{"compound": "LiBrO4·3H2O", "space_group": "P63mc", "method": "r2SCAN+rVV10", "Li RMS displacement per axis at 298 K [Å]": 0.141, "H RMS displacement per axis at 298 K [Å]": 0.202, "Br RMS displacement per axis at 298 K [Å]": 0.114, "O RMS displacement per axis at 298 K [Å]": 0.145}